Simulation summary

When an isolated system of two neutral scandium atoms (lowest electronic state found, relative to the separate atoms) is calculated with scalar-relativistic MP2 (remark: not checked against measurements), the two-body interaction energy at 2.2 Å separation is -0.294 eV.

When an isolated Ga⁰–Kr⁰ atom pair (lowest electronic state found, relative to the separate atoms) is calculated with scalar-relativistic ωB97M-V (remark: not checked against measurements), the two-body interaction energy at 0.6 Å separation is 1017.2 eV, the two-body interaction energy at 0.7 Å separation is 571.6 eV, the two-body interaction energy at 0.8 Å separation is 330.2 eV, the two-body interaction energy at 0.9 Å separation is 202.2 eV, the two-body interaction energy at 1 Å separation is 130.0 eV and the two-body interaction energy at 1.1 Å separation is 86.37 eV.

We ran scalar-relativistic r²SCAN on an isolated Mg⁰–Ni⁰ atom pair (lowest electronic state found, relative to the separate atoms) (remark: not checked against measurements) and found that its two-body interaction energy at 0.45 Å separation is 902.5 eV, its two-body interaction energy at 0.5 Å separation is 662.6 eV, its two-body interaction energy at 0.6 Å separation is 380.3 eV, its two-body interaction energy at 0.7 Å separation is 231.1 eV, its two-body interaction energy at 0.8 Å separation is 141.0 eV and its two-body interaction energy at 0.9 Å separation is 84.88 eV.

We ran scalar-relativistic CCSD(T) on an isolated Zn⁰–Y⁰ atom pair (lowest electronic state found, relative to the separate atoms) (remark: not checked against measurements) and found that its two-body interaction energy at 0.9 Å separation is 201.5 eV, its two-body interaction energy at 1 Å separation is 128.7 eV, its two-body interaction energy at 1.1 Å separation is 84.33 eV, its two-body interaction energy at 1.2 Å separation is 56.07 eV, its two-body interaction energy at 1.3 Å separation is 37.80 eV and its two-body interaction energy at 1.4 Å separation is 25.92 eV.

When an isolated K⁰–Zn⁰ atom pair (lowest electronic state found, relative to the separate atoms) is calculated with scalar-relativistic MP2 (remark: not checked against measurements), the two-body interaction energy at 3 Å separation is 0.197 eV and the two-body interaction energy at 3.25 Å separation is 0.069 eV.

When an isolated P⁰–Mn⁰ atom pair (lowest electronic state found, relative to the separate atoms) is calculated with scalar-relativistic LDA (remark: not checked against measurements), the two-body interaction energy at 1.8 Å separation is -2.541 eV and the two-body interaction energy at 2 Å separation is -3.142 eV.

When an isolated pair of neutral Si and W atoms (lowest electronic state found, relative to the separate atoms) is calculated with scalar-relativistic r²SCAN (remark: not checked against measurements), the two-body interaction energy at 0.25 Å separation is 9688.9 eV, the two-body interaction energy at 0.3 Å separation is 6156.9 eV, the two-body interaction energy at 0.35 Å separation is 4118.2 eV, the two-body interaction energy at 0.4 Å separation is 2863.9 eV, the two-body interaction energy at 0.45 Å separation is 2040.1 eV and the two-body interaction energy at 0.5 Å separation is 1471.2 eV.

We ran scalar-relativistic ωB97M-V on an isolated Si⁰–Se⁰ atom pair (lowest electronic state found, relative to the separate atoms) (remark: not checked against measurements) and found that its two-body interaction energy at 1.1 Å separation is 53.48 eV, its two-body interaction energy at 1.2 Å separation is 34.04 eV, its two-body interaction energy at 1.3 Å separation is 20.29 eV, its two-body interaction energy at 1.4 Å separation is 10.72 eV, its two-body interaction energy at 1.5 Å separation is 4.223 eV and its two-body interaction energy at 1.6 Å separation is -0.049 eV.

We ran scalar-relativistic MP2 on an isolated Sn⁰–Au⁰ atom pair (lowest electronic state found, relative to the separate atoms) (remark: not checked against measurements) and found that its two-body interaction energy at 1.5 Å separation is 34.82 eV, its two-body interaction energy at 1.6 Å separation is 21.04 eV, its two-body interaction energy at 1.8 Å separation is 6.280 eV, its two-body interaction energy at 2 Å separation is 0.188 eV, its two-body interaction energy at 2.2 Å separation is -2.119 eV and its two-body interaction energy at 2.4 Å separation is -2.781 eV.

We ran scalar-relativistic r²SCAN on an isolated pair of neutral H and Zr atoms (lowest electronic state found, relative to the separate atoms) (remark: not checked against measurements) and found that its two-body interaction energy at 0.25 Å separation is 529.2 eV, its two-body interaction energy at 0.3 Å separation is 365.8 eV and its two-body interaction energy at 0.35 Å separation is 265.0 eV.

When an isolated Ne⁰–Se⁰ atom pair (lowest electronic state found, relative to the separate atoms) is calculated with scalar-relativistic PBE0 (remark: not checked against measurements), the two-body interaction energy at 1 Å separation is 51.69 eV, the two-body interaction energy at 1.1 Å separation is 32.03 eV, the two-body interaction energy at 1.2 Å separation is 20.34 eV, the two-body interaction energy at 1.3 Å separation is 13.25 eV, the two-body interaction energy at 1.4 Å separation is 8.876 eV and the two-body interaction energy at 1.5 Å separation is 6.135 eV.

We ran scalar-relativistic PBE0 on an isolated He⁰–Tl⁰ atom pair (lowest electronic state found, relative to the separate atoms) (remark: not checked against measurements) and found that its two-body interaction energy at 0.35 Å separation is 750.0 eV, its two-body interaction energy at 0.4 Å separation is 531.5 eV, its two-body interaction energy at 0.45 Å separation is 384.5 eV and its two-body interaction energy at 0.5 Å separation is 283.8 eV.

When an isolated Al⁰–Ta⁰ atom pair (lowest electronic state found, relative to the separate atoms) is calculated with scalar-relativistic r²SCAN (remark: not checked against measurements), the two-body interaction energy at 0.6 Å separation is 742.5 eV, the two-body interaction energy at 0.7 Å separation is 433.8 eV and the two-body interaction energy at 0.8 Å separation is 270.8 eV.

We ran scalar-relativistic LDA on an isolated Co⁰–Tl⁰ atom pair (lowest electronic state found, relative to the separate atoms) (remark: not checked against measurements; lacks spin-orbit coupling, which matters here) and found that its two-body interaction energy at 1.6 Å separation is 10.32 eV, its two-body interaction energy at 1.8 Å separation is 2.319 eV, its two-body interaction energy at 2 Å separation is -0.888 eV, its two-body interaction energy at 2.2 Å separation is -2.155 eV and its two-body interaction energy at 2.4 Å separation is -2.664 eV.

When an isolated Ba⁰–Hg⁰ atom pair (lowest electronic state found, relative to the separate atoms) is calculated with scalar-relativistic CCSD(T) (remark: not checked against measurements; less sure, as one determinant describes the pair poorly), the two-body interaction energy at 0.8 Å separation is 941.4 eV.

When an isolated Ne⁰–Ag⁰ atom pair (lowest electronic state found, relative to the separate atoms) is calculated with scalar-relativistic MP2 (remark: not checked against measurements), the two-body interaction energy at 1.8 Å separation is 2.475 eV, the two-body interaction energy at 2 Å separation is 1.176 eV, the two-body interaction energy at 2.2 Å separation is 0.590 eV, the two-body interaction energy at 2.4 Å separation is 0.306 eV, the two-body interaction energy at 2.6 Å separation is 0.160 eV and the two-body interaction energy at 2.8 Å separation is 0.082 eV.

We ran scalar-relativistic MP2 on an isolated Cr⁰–Sn⁰ atom pair (lowest electronic state found, relative to the separate atoms) (remark: not checked against measurements) and found that its two-body interaction energy at 2.4 Å separation is -0.836 eV.

We ran scalar-relativistic PBE0 on an isolated Mn⁰–Tl⁰ atom pair (lowest electronic state found, relative to the separate atoms) (remark: not checked against measurements) and found that its two-body interaction energy at 0.7 Å separation is 777.2 eV, its two-body interaction energy at 0.8 Å separation is 457.0 eV and its two-body interaction energy at 0.9 Å separation is 282.6 eV.

We ran scalar-relativistic LDA on an isolated pair of neutral Pt and Pb atoms (lowest electronic state found, relative to the separate atoms) (remark: not checked against measurements; lacks spin-orbit coupling, which matters here) and found that its two-body interaction energy at 1.2 Å separation is 156.2 eV, its two-body interaction energy at 1.3 Å separation is 100.4 eV, its two-body interaction energy at 1.4 Å separation is 64.04 eV, its two-body interaction energy at 1.5 Å separation is 39.48 eV, its two-body interaction energy at 1.6 Å separation is 22.91 eV and its two-body interaction energy at 1.8 Å separation is 5.005 eV.

When an isolated pair of neutral Br and Te atoms (lowest electronic state found, relative to the separate atoms) is calculated with scalar-relativistic LDA (remark: not checked against measurements), the two-body interaction energy at 1.3 Å separation is 63.40 eV, the two-body interaction energy at 1.4 Å separation is 41.79 eV, the two-body interaction energy at 1.5 Å separation is 26.82 eV, the two-body interaction energy at 1.6 Å separation is 16.48 eV, the two-body interaction energy at 1.8 Å separation is 4.593 eV and the two-body interaction energy at 2 Å separation is -0.697 eV.

We ran scalar-relativistic MP2 on an isolated K⁰–La⁰ atom pair (lowest electronic state found, relative to the separate atoms) (remark: not checked against measurements; less sure, as one determinant describes the pair poorly) and found that its two-body interaction energy at 0.4 Å separation is 3342.8 eV.

When an isolated Cd⁰–Ta⁰ atom pair (lowest electronic state found, relative to the separate atoms) is calculated with scalar-relativistic MP2 (remark: not checked against measurements; lacks spin-orbit coupling, which matters here), the two-body interaction energy at 1.1 Å separation is 162.4 eV, the two-body interaction energy at 1.2 Å separation is 105.1 eV, the two-body interaction energy at 1.3 Å separation is 68.90 eV, the two-body interaction energy at 1.4 Å separation is 45.56 eV, the two-body interaction energy at 1.5 Å separation is 30.40 eV and the two-body interaction energy at 1.6 Å separation is 20.46 eV.

When an isolated pair of neutral Be and Rh atoms (lowest electronic state found, relative to the separate atoms) is calculated with scalar-relativistic CCSD(T) (remark: not checked against measurements), the two-body interaction energy at 1.5 Å separation is -0.237 eV and the two-body interaction energy at 1.6 Å separation is -1.344 eV.

When an isolated pair of neutral C and Cd atoms (lowest electronic state found, relative to the separate atoms) is calculated with scalar-relativistic MP2 (remark: not checked against measurements), the two-body interaction energy at 1 Å separation is 44.78 eV, the two-body interaction energy at 1.1 Å separation is 28.63 eV, the two-body interaction energy at 1.2 Å separation is 18.27 eV, the two-body interaction energy at 1.3 Å separation is 11.59 eV, the two-body interaction energy at 1.4 Å separation is 6.968 eV and the two-body interaction energy at 1.5 Å separation is 3.929 eV.

When an isolated system of two neutral zirconium atoms (lowest electronic state found, relative to the separate atoms) is calculated with scalar-relativistic ωB97M-V (remark: not checked against measurements), the two-body interaction energy at 0.3 Å separation is 9826.1 eV, the two-body interaction energy at 0.4 Å separation is 4670.1 eV, the two-body interaction energy at 0.45 Å separation is 3344.8 eV, the two-body interaction energy at 0.5 Å separation is 2386.0 eV, the two-body interaction energy at 0.6 Å separation is 1313.0 eV and the two-body interaction energy at 0.7 Å separation is 787.6 eV.

We ran scalar-relativistic LDA on an isolated Ge⁰–Cd⁰ atom pair (lowest electronic state found, relative to the separate atoms) (remark: not checked against measurements) and found that its two-body interaction energy at 1.4 Å separation is 26.63 eV, its two-body interaction energy at 1.5 Å separation is 16.78 eV, its two-body interaction energy at 1.6 Å separation is 10.39 eV, its two-body interaction energy at 1.8 Å separation is 3.452 eV, its two-body interaction energy at 2 Å separation is 0.456 eV and its two-body interaction energy at 2.2 Å separation is -0.765 eV.

We ran scalar-relativistic Hartree-Fock on an isolated Ga⁰–Te⁰ atom pair (lowest electronic state found, relative to the separate atoms) (remark: not checked against measurements) and found that its two-body interaction energy at 0.8 Å separation is 474.8 eV, its two-body interaction energy at 0.9 Å separation is 289.8 eV, its two-body interaction energy at 1 Å separation is 178.5 eV, its two-body interaction energy at 1.1 Å separation is 112.4 eV, its two-body interaction energy at 1.2 Å separation is 72.43 eV and its two-body interaction energy at 1.3 Å separation is 47.38 eV.

We ran scalar-relativistic Hartree-Fock on an isolated Al⁰–La⁰ atom pair (lowest electronic state found, relative to the separate atoms) (remark: not checked against measurements) and found that its two-body interaction energy at 1.2 Å separation is 72.83 eV, its two-body interaction energy at 1.3 Å separation is 51.75 eV, its two-body interaction energy at 1.4 Å separation is 35.87 eV, its two-body interaction energy at 1.5 Å separation is 24.76 eV, its two-body interaction energy at 1.6 Å separation is 17.10 eV and its two-body interaction energy at 1.8 Å separation is 8.296 eV.

We ran scalar-relativistic LDA on an isolated Ca⁰–Bi⁰ atom pair (lowest electronic state found, relative to the separate atoms) (remark: not checked against measurements) and found that its two-body interaction energy at 0.3 Å separation is 9434.9 eV, its two-body interaction energy at 0.35 Å separation is 6348.6 eV, its two-body interaction energy at 0.4 Å separation is 4380.5 eV, its two-body interaction energy at 0.45 Å separation is 3108.7 eV, its two-body interaction energy at 0.5 Å separation is 2273.7 eV and its two-body interaction energy at 0.6 Å separation is 1292.4 eV.

When an isolated Mg⁰–Sb⁰ atom pair (lowest electronic state found, relative to the separate atoms) is calculated with scalar-relativistic r²SCAN (remark: not checked against measurements), the two-body interaction energy at 0.6 Å separation is 679.3 eV, the two-body interaction energy at 0.7 Å separation is 423.6 eV, the two-body interaction energy at 0.8 Å separation is 267.3 eV, the two-body interaction energy at 0.9 Å separation is 166.7 eV, the two-body interaction energy at 1 Å separation is 105.6 eV and the two-body interaction energy at 1.1 Å separation is 68.88 eV.

We ran scalar-relativistic MP2 on an isolated pair of neutral Sn and La atoms (lowest electronic state found, relative to the separate atoms) (remark: not checked against measurements) and found that its two-body interaction energy at 1 Å separation is 311.3 eV, its two-body interaction energy at 1.1 Å separation is 205.2 eV, its two-body interaction energy at 1.2 Å separation is 139.2 eV, its two-body interaction energy at 1.3 Å separation is 96.23 eV, its two-body interaction energy at 1.4 Å separation is 66.95 eV and its two-body interaction energy at 1.5 Å separation is 46.38 eV.

We ran scalar-relativistic LDA on an isolated pair of neutral Ti and Mn atoms (lowest electronic state found, relative to the separate atoms) (remark: not checked against measurements) and found that its two-body interaction energy at 1.1 Å separation is 22.59 eV, its two-body interaction energy at 1.2 Å separation is 9.245 eV, its two-body interaction energy at 1.3 Å separation is 1.673 eV, its two-body interaction energy at 1.4 Å separation is -2.212 eV, its two-body interaction energy at 1.5 Å separation is -3.850 eV and its two-body interaction energy at 1.6 Å separation is -4.340 eV.